* wurtz-stannite Ag$_2$CdS$_4$Si, Sb incorporated on the Cd sublattice ($\mathrm{Sb_{Cd}}$), 1 in 4: HSE06 ΔE$_{sub}$ 2.50 eV
* calcium iridium gallium silicide (Ca$_2$Ir$_2$GaSi) [No. 99], Mg incorporated on the Ca sublattice ($\mathrm{Mg_{Ca}}$) (8-fold site), 1 in 8: PBEsol ΔE$_{sub}$ 0.63 eV
* Au$_2$CuIn intermetallic [No. 119], Pb incorporated on the In sublattice ($\mathrm{Pb_{In}}$), 1 in 9: BEEF-vdW (remark: doubtful: it includes the strain energy of another functional's geometry) ΔE$_{sub}$ 0.72 eV
* Mg$_5$YPt intermetallic [No. 63], Cd incorporated on the Mg sublattice ($\mathrm{Cd_{Mg}}$) (10-fold site), 1 in 30: r²SCAN ΔE$_{sub}$ -0.25 eV
* tantalum silicide (TaSi$_2$) [No. 151], Ag incorporated on the Ta sublattice ($\mathrm{Ag_{Ta}}$), 1 in 9: MACE-MPA-0 (machine-learned potential) ΔE$_{sub}$ 3.54 eV
* PPd$_4$Si [No. 70], Ge incorporated on the Si sublattice ($\mathrm{Ge_{Si}}$), 1 in 4: LAK (remark: doubtful: it includes the strain energy of another functional's geometry) ΔE$_{sub}$ 0.40 eV
* FeAl6 [Cmcm], Sn substituting for Al (site 1 of 3), 1 in 24: r²SCAN-L (remark: doubtful: it includes the strain energy of another functional's geometry) ΔE$_{sub}$ 1.32 eV
* ordered Sn$_{0.5}$Ge$_{0.5}$S$_{0.75}$Se$_{1.25}$ [No. 156], Bi incorporated on the Sn sublattice ($\mathrm{Bi_{Sn}}$) (next to 6 Se), 1 in 6: rev-vdW-DF2 (remark: doubtful: it includes the strain energy of another functional's geometry) ΔE$_{sub}$ 1.02 eV
* silver zinc fluoride (Ag$_2$ZnF$_5$) [No. 9], Hg incorporated on the Zn sublattice ($\mathrm{Hg_{Zn}}$), 1 in 4: LDA (remark: doubtful: it includes the strain energy of another functional's geometry) ΔE$_{sub}$ 2.81 eV
* LiNbO3-type MgO$_3$Ti, Sr incorporated on the Ti sublattice ($\mathrm{Sr_{Ti}}$), 1 in 8: r²SCAN ΔE$_{sub}$ 7.42 eV
* HfS$_2$Se$_2$V, Bi incorporated on the vanadium sublattice ($\mathrm{Bi_{V}}$) in a sheet, 1 in 6: HSE06 ΔE$_{sub}$ 2.79 eV
* Ti3TaC2 [P63/mmc], P substituting for C, 1 in 16: r²SCAN+SOC (remark: doubtful: it includes the strain energy of another functional's geometry) ΔE$_{sub}$ 1.38 eV
* HfNi2B2 [I4/mmm], Ti substituting for Hf, 1 in 5: PET-OMAD-S (machine-learned potential) ΔE$_{sub}$ 0.33 eV
* silver tin titanium sulfide (Ag$_2$SnTiS$_4$) [No. 31], Bi incorporated on the Sn sublattice ($\mathrm{Bi_{Sn}}$), 1 in 4: PBEsol ΔE$_{sub}$ 0.83 eV
* WC-type NNb [No. 187], Cd incorporated on the Nb sublattice ($\mathrm{Cd_{Nb}}$), 1 in 18: HSE06 ΔE$_{sub}$ 6.02 eV
* barium gold oxide (BaAu$_2$O$_2$) [No. 70], La incorporated on the Ba sublattice ($\mathrm{La_{Ba}}$), 1 in 6: r²SCAN ΔE$_{sub}$ 0.34 eV
* α-PbO2-type O$_2$Ti, As incorporated on the Ti sublattice ($\mathrm{As_{Ti}}$), 1 in 8: r²SCAN+D3(BJ)-ATM ΔE$_{sub}$ 7.12 eV
* AlSiCN [P3m1], Sn substituting for Si, 1 in 18: r²SCAN+D3(BJ)-ATM (remark: doubtful: it includes the strain energy of another functional's geometry) ΔE$_{sub}$ 3.33 eV
* ordered CuInS$_{1.5}$Te$_{0.5}$ [No. 5], Pb incorporated on the Cu sublattice ($\mathrm{Pb_{Cu}}$), 1 in 8: HSE06 (remark: doubtful: it includes the strain energy of another functional's geometry) ΔE$_{sub}$ 1.71 eV
* Ga5AlP5As [P3m1], N substituting for P (site 1 of 5), 1 in 15: r²SCAN ΔE$_{sub}$ 1.07 eV
* Au$_2$Cu intermetallic [No. 139], Cd incorporated on the Au sublattice ($\mathrm{Cd_{Au}}$), 1 in 18: vdW-DF3-opt1 (remark: doubtful: it includes the strain energy of another functional's geometry) ΔE$_{sub}$ -0.23 eV
* Mn$_3$Fe$_4$ intermetallic [No. 146], Al incorporated on the Fe sublattice ($\mathrm{Al_{Fe}}$) (site 2 of 2), 1 in 20: PET-OMat-S (machine-learned potential) ΔE$_{sub}$ -0.93 eV
* Ti2CSb [R-3m], N substituting for C, 1 in 7: vdW-DF2 (remark: doubtful: it includes the strain energy of another functional's geometry) ΔE$_{sub}$ -1.53 eV
* chalcopyrite AgInS$_2$, Ta incorporated on the Ag sublattice ($\mathrm{Ta_{Ag}}$), 1 in 10: PBEsol ΔE$_{sub}$ 2.03 eV
* copper cadmium gallium sulfide (CuCdGaS$_3$) [No. 8], P incorporated on the S sublattice ($\mathrm{P_{S}}$) (next to 2 Cd, 1 Cu and 1 Ga), 1 in 18: MACE-MPA-0 (machine-learned potential) ΔE$_{sub}$ 1.13 eV
* InNTi$_2$ MAX phase, Co incorporated on the Ti sublattice ($\mathrm{Co_{Ti}}$), 1 in 16: HSE06 (remark: doubtful: it includes the strain energy of another functional's geometry) ΔE$_{sub}$ 1.96 eV
* vanadium molybdenum boride (V$_3$Mo$_3$B$_4$) [No. 5], Nb incorporated on the vanadium sublattice ($\mathrm{Nb_{V}}$) (6-fold site), 1 in 9: HSE06 (remark: doubtful: it includes the strain energy of another functional's geometry) ΔE$_{sub}$ 0.22 eV
* GeNi$_5$S$_2$ [No. 139], Br incorporated on the S sublattice ($\mathrm{Br_{S}}$), 1 in 8: r²SCAN+rVV10 (remark: doubtful: the cells may be in different spin or electronic states, so their differences needn't come from the stated change) ΔE$_{sub}$ 0.56 eV
* TiPdGe [P-62m], Ag substituting for Ge (next to 6 Pd and 3 Ti), 1 in 9: PET-OMAD-S (machine-learned potential) ΔE$_{sub}$ 1.94 eV
* rutile GeO2 [P42/mnm], Se substituting for O, 1 in 32: MACE-MPA-0 (machine-learned potential) (remark: doubtful) ΔE$_{sub}$ 6.03 eV
* ordered Ga$_{0.5}$Al$_{0.5}$As$_{0.75}$Sb$_{0.25}$ [No. 8], Si incorporated on the Sb sublattice ($\mathrm{Si_{Sb}}$) (site 2 of 2), 1 in 6: r²SCAN (remark: doubtful) ΔE$_{sub}$ 0.58 eV
* magnesium lanthanum rhodium silicide (MgLaRhSi$_2$) [No. 119], Sb incorporated on the Si sublattice ($\mathrm{Sb_{Si}}$), 1 in 10: r²SCAN+SOC ΔE$_{sub}$ -0.24 eV